Calculated properties

r²SCAN run on NdAg2Ge2 [I4/mmm, #139] finished: electron occupation of the 4p subshell per germanium atom = 3.2, germanium 4p band centre (filled states only, Fermi level at zero) = -3.26 eV